First-principles data

HfTiSi2O8 [Imm2]
functional: PBEsol
remark: doubtful: the cell and its end members may not have kept one structure
energy of mixing from TiSi3O8 and Hf3TiO8 in the Immm structure: 79.18 meV/atom

Hf2O8SiTi [Imm2, no. 44]
functional: PBE
remark: doubtful: it includes the strain energy of another functional's geometry
energy of mixing from TiSi3O8 and Hf3TiO8 in the Immm structure: 55.32 meV/atom